Y6Cu2Au (space group Immm) | r²SCAN | permittivity at 633 nm (ε1) -6.8 | permittivity at 633 nm (ε2) 17
C18H46Cl2N2O2Si2 (space group No. 2) | r²SCAN+rVV10 | elastic constant (C11) 23.9 GPa | elastic constant (C12) 5.3 GPa | elastic constant (C13) 7.4 GPa | elastic constant (C22) 16.7 GPa | elastic constant (C23) 12.4 GPa | elastic constant (C33) 24.3 GPa
Sn2Pt9Zr (space group No. 123) | r²SCAN | electrons per atom (filled shells, Zr 4d) 2.9 | band centre from the Fermi level (filled shells, Zr 4d) -3.94 eV | electrons per atom (filled shells, Pt 5d) 9.0 | band centre from the Fermi level (filled shells, Pt 5d) -3.57 eV | electrons per atom (filled shells, Sn 5s) 1.4 | band centre from the Fermi level (filled shells, Sn 5s) -8.34 eV
BaZn3In2O7 (space group P63mc) | r²SCAN shifted to the HSE06 gap | refractive index at long wavelengths 1.96 | electronic permittivity 3.84 | refractive index at 589 nm 2.04 | birefringence at long wavelengths 0.004 | birefringence at 589 nm 0.002 | onset of direct absorption at 1 per μm 2.73 eV
SnAu2CaSe4 (space group No. 23) | r²SCAN+rVV10 | energy above hull 93 meV/atom | cohesive energy 3.69 eV/atom | density 6.65 g/cm³ | formation energy with spin-orbit coupling -0.666 eV/atom
LiGaSnF6 (space group P312) | r²SCAN | electrons per atom (filled shells, Ga 4s) 0.4 | band centre from the valence band top (filled shells, Ga 4s) -7.34 eV | electrons per atom (filled shells, Ga 4p) 0.6 | band centre from the valence band top (filled shells, Ga 4p) -5.30 eV | electrons per atom (filled shells, Sn 5s) 1.9 | band centre from the valence band top (filled shells, Sn 5s) -3.07 eV
TiZnAl (space group Imma) | r²SCAN | resistivity times mean free path along worst axis 24.6 ×10⁻¹⁶ Ω m²
Y3BiO7 (space group P-1) | GW (G0W0@r²SCAN) | calculated least direct gap 3.69 eV | quasiparticle weight at valence top 0.76 | quasiparticle weight at conduction bottom 0.79 | calculated band gap with spin-orbit coupling 3.60 eV | calculated least direct gap with spin-orbit coupling 3.72 eV
ZrCe2Se5 (space group No. 62) | HSE | calculated band gap 1.34 eV
Au2K2Cs2O (space group No. 12) | r²SCAN | energy above hull 65 meV/atom | cohesive energy 2.46 eV/atom | density 5.07 g/cm³ | formation energy with spin-orbit coupling -0.607 eV/atom
Nb2Ba6O11 (space group No. 1) | r²SCAN | mean Bader basin volume (Ba) 24.0 Å³ | mean Bader basin volume (Nb) 9.7 Å³ | mean Bader basin volume (O) 15.7 Å³
Pr2Ni2Sn (space group Immm) | r²SCAN | shear modulus 25.6 GPa | Young's modulus 69.5 GPa | Poisson ratio 0.36 | density 7.90 g/cm³ | hydrostatic bulk modulus 80.8 GPa | universal anisotropy index 0.73
Zn2Pd4ZrMg (space group No. 123) | r²SCAN | volume 15.5 Å³ per atom
BiAg2GeS4 (space group No. 31) | r²SCAN+rVV10 | field gradient Vzz (Ge) 3.22 ×10²¹ V/m² | field gradient's asymmetry (Ge) 0.57 | quadrupole coupling size (Ge) 15.3 MHz | highest NQR line (Ge) 2.48 MHz
La6NiSb2 (space group P-62m) | r²SCAN+rVV10 | states at the Fermi level per eV per atom of its element (La 5d) 0.92 | states at the Fermi level per eV per atom of its element (La 4f) 0.092 | states at the Fermi level per eV per atom of its element (Ni 3d) 0.25 | states at the Fermi level per eV per atom of its element (Sb 5s) 0.016 | states at the Fermi level per eV per atom of its element (Sb 5p) 0.13
LaAu6Zn6 (space group Immm) | r²SCAN | reflectance (450 nm) 64 % | reflectance (550 nm) 71 % | reflectance (633 nm) 69 % | reflectance (650 nm) 69 %